Calculated properties

CuNi$_{6}$Zn$_{3}$ [P2$_{1}$/m, No. 11]; r2SCAN; calculated band gap 0.0 eV
Zr2Co2In [P4/mbm], (111) surface; r2SCAN; surface energy 1.9 J/m²
Ni$_{3}$Ti$_{2}$Zn [P$\bar{3}$m1, No. 164]; r2SCAN (remark: the magnetic order is undecided); largest atomic moment 0.17 μB; magnetisation 0.00 T; size of the spin polarisation at Fermi level 0.00 %; lead of parallel spins over the best other order 0.0 meV per magnetic atom
Gd$_{2}$O$_{5}$Zr [Cmcm, No. 63], (023) face; r2SCAN; surface energy 1.0 J/m²
Nb$_{3}$Te$_{8}$V [P$\bar{6}$m2, No. 187], double counting: fixed, kelvin: 600; r2SCAN+DMFT at 600 K with a fixed double counting; magnetic ions' share of the states at the poorer edge of the gap by DMFT, taken as 0 if there is no gap or a wide band sets it 0.00 %
Ba$_{3}$O$_{4}$Zn [Pnma, No. 62]; r2SCAN+rVV10; formation energy -2.5 eV per atom
B$_{4}$C [Cm, No. 8], face: (0 1 0), atoms: as cut; a search for surface states (r2SCAN); calculated part of the gap that surface states fill 3.05 eV; calculated reach of filled surface states into the gap 0.81 eV; calculated reach of empty surface states into the gap 2.25 eV
Al$_{2}$Si$_{2}$Tb [P$\bar{3}$m1, No. 164]; r2SCAN; shear modulus 47 GPa; Young's modulus 118 GPa